RPBE run on Si diffusion along the Σ13 (510)[001] symmetric tilt grain boundary in bcc W (remark: the same calculation in r2SCAN missed its lab check) finished: energy of substitutional Si relative to the lowest-energy Si configuration there = 0.53 eV, relative energy of the substitutional Si–vacancy pair on W sites, referenced to the most stable Si state there = 1.49 eV, energy of the Si interstitial/interstitialcy relative to the lowest-energy Si configuration there = 0.00 eV